Simulation summary

We ran DFT (r2SCAN) on BaAu$_{2}$SnGe [P4/nmm, No. 129] and found that its main component V$_{zz}$ of the EFG tensor at Ge is -7.68 ×10²¹ V/m², its germanium electric field gradient (EFG) asymmetry parameter is 0.00, its unsigned quadrupole coupling constant (QCC) of Ge is 36.4 MHz and its highest Ge NQR frequency is 6.07 MHz.

When CaIr$_{2}$Zn$_{9}$ [I4$_{1}$/amd, No. 141] is calculated with DFT (r2SCAN), the main component V$_{zz}$ of the EFG tensor at Ca is 0.19 ×10²¹ V/m², the calcium electric field gradient (EFG) asymmetry parameter is 0.00, the unsigned quadrupole coupling constant (QCC) of Ca is 0.189 MHz and the highest Ca NQR frequency is 0.040 MHz.

When Ni4IrCu4 [I4/mmm] is calculated with DFT (r2SCAN), the magnitude of the Ni spin magnetic moment with spin-orbit coupling is 0.49 Bohr magnetons, the magnitude of the Ir spin magnetic moment with spin-orbit coupling is 0.48 Bohr magnetons and the total spin magnetic moment with spin-orbit coupling is 2.44 μB per formula unit.

When Y4Pt2Ga5 [P2/m] is calculated with DFT (r2SCAN), the abs. cross section per particle volume (small sphere in water, 400–700 nm) is 20 μm²/μm³ and the abs. cross section per particle volume (small sphere in water, 700–1350 nm) is 4.8 μm²/μm³.